First-principles data

amorphous InGaZnO4 (cooled at 270 K/ps), O atom (bonded to 3 In and 1 Zn; 2.47 Å from the defect) at an O vacancy (charge +2; the missing O was bonded to 3 In and 1 Ga; nearest metals In at 2.2 Å, In at 2.3 Å, Ga at 2.3 Å, In at 2.7 Å and In at 3.4 Å)
functional: LAK on r2SCAN geometries
remark: such values missed their lab check; a learned potential made the glass; the structure isn't a minimum in HSE06
nuclear quadrupole coupling constant C_Q of ¹⁷O: 2.62 MHz